Compound	Space group	System	Method	Remark	net spin within the atom's Voronoi cell [electrons]
monoclinic hafnium oxide	#14	F–Y complex (F<sub>O</sub>–Y<sub>Hf</sub>), charge -1, spin 1/2, on the O site with 3 Hf at a mean 2.08 Å, about C1 symmetry, nucleus: Hf with 7 O at 2.04 to 2.26 Å, 5.65 Å from the atom with the most spin	PBEsol on HSE06 geometries	-	0.015
4H-silicon carbide	#186	Mo interstitial defect (Mo<sub>i</sub>), 4H polytype, charge +2, spin 1, about Cs symmetry, nucleus: Si with 4 C at 1.88 to 1.89 Å, 3.66 Å from the atom with the most spin, mean of 2 alike	r²SCAN on HSE06 geometries	the ground state is unsure	0.008
HZO	#7	Ga–La complex (Ga<sub>Hf</sub>–La<sub>Hf</sub>), polar orthorhombic phase, Hf and Zr in alternate (001) planes, charge -1, spin 1/2, about C1 symmetry, nucleus: La with 8 O at 2.31 to 2.93 Å, part of the defect, 4.48 Å from the atom with the most spin	PBEsol on HSE06 geometries	this charge is never the stable one	0.021